Simulation summary

post-perovskite calcium iridate (+1% isotropic strain within the (001) plane) was studied in RPBE, where its density of states within about 0.2 eV of the Fermi level equals 0.606 states/eV per atom, its spin polarisation near the Fermi level equals -8.16 % and its largest spin moment on one atom equals 0.285 μB.
Within LDA, TaZr3C4 (P-6m2) (remark: doubtful) is found to have a density of states within about 0.2 eV of the Fermi level of 0.225 states/eV per atom.
WMo (Ama2) (+2.4% isotropic strain within the (010) plane) was studied in PBE, where its density of states within about 0.2 eV of the Fermi level equals 0.515 states/eV per atom, its energy relative to the unstrained cell equals 24.30 meV/atom and its mean in-plane stress, positive in tension equals 9.780 GPa.
Mn3Fe2Ni5 (P4/mmm) (+1.5% isotropic strain within the (001) plane) was studied in LDA, where its density of states within about 0.2 eV of the Fermi level equals 0.949 states/eV per atom, its spin polarisation near the Fermi level equals -53.66 % and its largest spin moment on one atom equals 3.419 μB.